Calculated properties

formula  case  method  remark  result
4H-SiC  C–Sc complex (C_{i}–Sc_{Si}), 4H polytype, charge -2, spin 1/2, on the quasi-cubic site of Si, about Cs symmetry, nucleus: Si with 4 C at 1.86 to 1.89 Å, 4.41 Å from the atom with the most spin, mean of 2 alike  HSE06  -  net unpaired spin inside the atomic Voronoi polyhedron 0.009 electrons; s-orbital spin population in the atom's PAW sphere 0.001 electrons; atomic p spin population ρp (PAW sphere) 0.004 electrons; d-projected spin magnetization within the atom's PAW sphere 0.001 electrons
amorphous In2O3  O atom (bonded to 4 In at 2.06 to 2.31 Å), no defects, quench #6  r2SCAN with semicore states  such values missed their lab check; a learned potential made the glass  C_Q (e²qQ/h) of ¹⁷O 3.39 MHz
Hf segregated at the Σ5 (210)[001] symmetric tilt grain boundary in fcc Rh  Rh substitutional site, 1.9 Å off the boundary plane, 1 solute/0.81 nm²  r2SCAN  this method missed its lab check  impurity segregation energy with respect to the substitutional position in bulk Rh (negative = attractive) -0.43 eV
In hopping along the Rh/TiN coincidence interface (Rh(111) ∥ TiN(111), Ti-terminated)  commensurate 16:13 interface supercell, rotated 13.9°, TiN strained -0.4%/-0.4%  r2SCAN  this method missed its lab check; an idealized interface  excess energy of In on a substitutional site over the most favorable In configuration there 0.00 eV